DFT results

Compound	System	Method	Remark	Result
α-cristobalite SiO2(101) with 4.9 single silanols per nm²	reaction O-InEt2* + H2O → O-InEt(OH)* + C2H6 (co-reactant's ligand exchange; following O-H* + InEt3 → O-InEt2* + C2H6; the grafted In is bonded to one O and one OH of the surface), 1.63 nm² cell	transition-state theory on RPBE//r2SCAN+rVV10	r2SCAN+rVV10 missed its lab check on barriers	log10 reaction rate (s⁻¹ per free site, from the gas, 1 Torr, 100 °C) -6.2; log10 reaction rate (s⁻¹ per free site, from the gas, 1 Torr, 200 °C) -4.4; log10 reaction rate (s⁻¹ per free site, from the gas, 1 Torr, 300 °C) -3.3; log10 reaction rate (s⁻¹ per free site, from the gas, 1 Torr, 400 °C) -2.5; log_10 k(100 °C) for barrier crossing by the adsorbed reactant (k in s⁻¹) -1.4; log_10 k(200 °C) for barrier crossing by the adsorbed reactant (k in s⁻¹) 1.4
H-terminated Si(110) (one H per surface Si atom)	etch step (*Si)(*SiH)2Si(NH2) + HF(g) → (*Si)(*SiH)SiF(NH2) + *SiH2 (HF breaking the Si-Si chain bond), 1.25 nm² surface cell	transition-state theory on r2SCAN+rVV10	this method missed its lab check on barriers	log10 reaction rate (s⁻¹ per free site, from gas, 1 Torr, 25 °C) -21.0; log10 reaction rate (s⁻¹ per free site, from gas, 1 Torr, 250 °C) -11.0; log10 reaction rate (s⁻¹ per free site, from gas, 1 Torr, 600 °C) -5.5; log10 of the forward rate constant (s⁻¹) at 25 °C, starting from the adsorbed reactant -19.0; log10 of the forward rate constant (s⁻¹) at 250 °C, starting from the adsorbed reactant -5.5; log10 of the forward rate constant (s⁻¹) at 600 °C, starting from the adsorbed reactant 1.7
Ge(100)-(2×1), with one SH and one H on each dimer, and every SH on the same side of the row	etch step (*Ge)2(*GeH)Ge(SH) + HCl(g) → (*Ge)2(*GeH)GeCl + H2S(g) (HCl replacing SH), at the Ge that starts bonded to S at 2.27, Ge at 2.45, Ge at 2.46 and Ge at 2.51 Å, whose 2.27 Å bond breaks, 1.28 nm² cell	transition-state theory on rev-vdW-DF2//r2SCAN+rVV10	r2SCAN+rVV10 missed its lab check on barriers	log10 reaction rate (s⁻¹ per free site, from gas, 1 Torr, 25 °C) -3.4; log10 reaction rate (s⁻¹ per free site, from gas, 1 Torr, 250 °C) -0.9; log10 reaction rate (s⁻¹ per free site, from gas, 1 Torr, 600 °C) 0.5; log10 of the forward rate constant (s⁻¹) at 25 °C, starting from the adsorbed reactant 0.7; log10 of the forward rate constant (s⁻¹) at 250 °C, starting from the adsorbed reactant 5.6; log10 of the forward rate constant (s⁻¹) at 600 °C, starting from the adsorbed reactant 8.2